Simulation summary

DFT-PBEsol gives triclinic Cs2Nb2TeSSe4 [P1] a lowest zone-center optical phonon frequency (negative if imaginary) of 31.75 cm-1.

v2-sregTM predicts that trigonal PtPdTe3S [P3m1] has a density of states within about 0.2 eV of the Fermi energy of 0.496 states/eV per atom.

HSE06+BSE predicts that monoclinic CaTl2I4 [C2/m] has a real part of the complex refractive index at 589 nm with excitonic effects of 2.546.

DFT-r2SCAN predicts that PtRh2 [I4/mmm] has an electron-phonon resistivity at 300 K of 7.3 μΩ·cm.

SevenNet-l3i5 (machine-learned potential) gives rhombohedral CsRbSrSe2O8 [R3m] a ΔEf of -1.53 eV per atom.

HISS predicts that tetragonal CaIr2SiP [I4mm] (remark: without LO-TO splitting) has a highest Γ-point phonon frequency of 502 cm-1.

optB88-vdW gives hexagonal YHI2 [P63/mmc] a Voigt–Reuss–Hill shear modulus of 17.32 GPa, a modulus of elasticity (Hill average) of 43.37 GPa, a C11 of 84.85 GPa, a C12 of 22.54 GPa and a C13 of 9.31 GPa.

DFT-PBEsol gives MnNi5 [Cmmm] (+1.12% shear strain between [100] and [010]) a lowest zone-center optical phonon frequency (negative if imaginary) of 192.3 cm-1.

DFT-PBEsol predicts that B1 vanadium monocarbide (strained +2.25% in shear between [110] and [001]) (remark: without LO-TO splitting) has a highest Γ-point phonon frequency of 574 cm-1.

MACE-MPA-0 (machine-learned potential) predicts that Au6LiAg [Cmmm] (+0.75% uniaxial strain along [010]) has an elastic strain energy of 0.139 meV/atom and a tension-positive uniaxial stress of 0.343 GPa.

DFT-PBEsol gives orthorhombic CdPb2Sn2Te5 [Imm2] a ΔEf of -0.31 eV per atom.

Experiment gives unstrained AlP (cubic, F-43m) a density of 2.4 g/cm³ (300 K). DFT-r2SCAN predicts that zinc-blende aluminium phosphide (under biaxial strain of -1% in the (110) plane) has a ρ_calc of 2.382 g/cc, an average nearest-neighbour interatomic distance of 2.354 Å, a shortest Al–neighbor distance in the first coordination shell of 2.354 Å, a maximum distance from Al to its first-shell neighbors of 2.364 Å and a lattice strain perpendicular to the (110) planes of 0.629 %.